Computed values

a-Si3N4 surface bearing 4.3 NH2 groups and 4.3 NH groups per nm², reaction N-H* + Hf(NMe2)4 → N-Hf(NMe2)3* + HNMe2 (Hf(NMe2)4 = tetrakis(dimethylamido)hafnium) at a full inhibitor layer of CF3COOH (bound by CF3COOH + NH2* → C2O2F3* + NH3; 3.4 per nm²), supercell area of 1.16 nm²
functional: HSE06-D3(BJ)//r2SCAN+rVV10
remark: not checked against measurements; its edge-sharing tetrahedra may be unusually reactive; one patch of a glass that a learned potential made; the slab has a lower form
energy of the transition state with respect to the separated reactants: 1.08 eV
Ea from the adsorbed state: 1.67 eV
change in transition-state energy on inhibition, inhibited minus uninhibited, most favourable site on each surface: 2.01 eV
reaction energy before product desorption, relative to the separated reactants: 0.97 eV
ΔE_rxn (separated reactants → separated products): -0.10 eV

amorphous SiO2 with 4.1 OH per nm², reaction [C7H17NO2Si]H* + Ru(EtCp)2 → [C7H17NO2Si]Ru(EtCp)* + EtCpH (Ru(EtCp)2 = bis(ethylcyclopentadienyl)ruthenium) at a full inhibitor layer of (3-aminopropyl)triethoxysilane (bound by APTES + H* → SiC7H18NO2* + C2H6O; 1.4 per nm²), less one molecule per cell,, 1.45 nm² cell
functional: rev-vdW-DF2//r2SCAN+rVV10
remark: not checked against measurements; an unconfirmed saddle; one patch of a glass that a learned potential made; the slab has a lower form
energy of the transition state with respect to the separated reactants: 1.84 eV
Ea from the adsorbed state: 2.92 eV